Simulation summary

With r2SCAN+rVV10, we obtain for one Cs atom on free-standing monolayer 1H-WSe2 with O in place of one Se of the upper face (remark: this method missed its lab check) an E_ads at the most favorable site, referenced to the isolated atom, positive for binding of 2.08 eV, a ΔETS for atom permeation, referenced to the gas-phase atom of 8.84 eV, a ΔE at the most stable site vs. bulk Cs of -1.30 eV, a saddle-point energy for Cs permeation through the sheet, relative to bulk Cs of 9.62 eV, an energy at the most stable site relative to an adatom on the pristine sheet of -0.62 eV and a relative energy of the pass-through transition state (zero: adatom on pristine sheet) of 10.30 eV.
With PBEsol on rescaled r2SCAN geometries, we obtain for interstitial C paired with Cu substituting for Mo in Mo in Im-3m (108-site supercell, 2.10 Å apart, sharing 4 host neighbours, C beside 5 Mo) (remark: not checked against measurements; the interaction reaches far, so further shells and periodic images may matter) a binding energy of the complex (positive if association is favoured) of -0.137 eV.
With RPBE-D3(0) on r2SCAN+rVV10 geometries, we obtain for one Se atom on free-standing monolayer h-BN with a four-atom hole (one N and its three neighbours) (remark: barely checked against measurements) an adsorption energy E_ads at the most favourable site (referenced to the free atom, positive means bound) of 4.42 eV.
With PBEsol on rescaled r2SCAN geometries, we obtain for interstitial C paired with Si substituting for Cu in CuAl2 in I4/mcm (θ phase structure, 96-site supercell) (remark: not checked against measurements; the lone Si has another site of nearly the same energy; may not be converged with the k-mesh) a binding energy (most stable structure identified, positive for attraction and negative for repulsion) of 0.003 eV.
Calculations on one Ca atom on defect-free freestanding single-layer 1T-SnS2 with rev-vdW-DF2 on r2SCAN+rVV10 geometries (remark: the same calculation in r2SCAN+rVV10 missed its lab check; a lower state that displaces an atom of the sheet isn't counted) yield an E_ads at the most favorable site, referenced to the isolated atom, positive for binding of 3.90 eV.
With RPBE on r2SCAN+rVV10 geometries, we obtain for one Re atom on free-standing monolayer InSe with one Se vacancy in the upper face (remark: the same calculation in r2SCAN+rVV10 missed its lab check) an E_ads at the most favorable site, referenced to the isolated atom, positive for binding of 4.65 eV, a ΔETS for atom permeation, referenced to the gas-phase atom of -2.02 eV, an energy at the most stable site relative to an adatom on the pristine sheet of -4.53 eV and a relative energy of the pass-through transition state (zero: adatom on pristine sheet) of -1.89 eV.
Calculations on one Sc atom on defect-free freestanding single-layer 1T-HfSe2 with RPBE on r2SCAN+rVV10 geometries (remark: the same calculation in r2SCAN+rVV10 missed its lab check; may not be converged) yield an E_ads at the most favorable site, referenced to the isolated atom, positive for binding of 3.59 eV and a ΔETS for atom permeation, referenced to the gas-phase atom of -1.27 eV.
With RPBE on rescaled r2SCAN geometries, we obtain for the pair of substitutional Ge on the Si site and off-centre substitutional O on the Ni site in NiSi in Pnma (MnP type structure, 96-site supercell, 2.95 Å apart, on lattice sites 2.26 Å apart, sharing no host neighbours, O beside 3 Si) (remark: not checked against measurements; may include binding to the vacancy beside O) a binding energy of the complex (positive if association is favoured) of 0.278 eV.